Computed values

formula; space group; case; theory; remark; surface energy σ [J/m2]; lab value
CSi2; Imma; (110) surface, 11.3 Å film; GGA-PBE; doubtful: it includes the strain energy of another functional's geometry; 1.13; -
tetragonal InN2Sc(110) surface; P4/mmm; t_film = 4.5 Å; PET-MAD-S 1.6 (machine-learned potential); -; 1.09; -
orthorhombic O4RuTa(100) surface; Cmmm; t_film = 9.6 Å; LDA; -; 1.68; -
tetragonal NbO4V(100) surface; P-421m; t_film = 7.1 Å; RPBE; doubtful: it includes the strain energy of another functional's geometry; 0.71; -
ferroelectric orthorhombic hafnia(100) surface; -; t_film = 10.4 Å; GGA-PBEsol; -; 1.59; -
orthorhombic AgBiS(010) surface; Pnma; t_film = 6.6 Å; PET-MAD-S 1.6 (machine-learned potential); -; 0.27; -
Ti4Al2CN; P-3m1; (11-20) surface, 4.5 Å film; PET-OMAD-S (machine-learned potential); -; 2.49; -
TaW2CN2; Amm2; (010) surface, 4.4 Å film; MACE-MPA-0 (machine-learned potential); -; 2.17; -
orthorhombic magnesium silicon nitride(100) surface; -; t_film = 10.6 Å; PET-OMat-S+D3(BJ) (machine-learned potential); -; 2.33; -
SiC; P-6m2; (11-20) surface, 9.3 Å film; PET-OMat-S (machine-learned potential); -; 2.09; SiC (hexagonal, P63mc): mean surface energy 3 J/m²
W2Mo; P-3m1; (10-10) surface, 11.5 Å film; GGA-PBE; doubtful: it includes the strain energy of another functional's geometry; 3.50; -
cubic NbTa(110) surface; Pm-3m; t_film = 13.9 Å; SevenNet-l3i5 (machine-learned potential); -; 1.92; -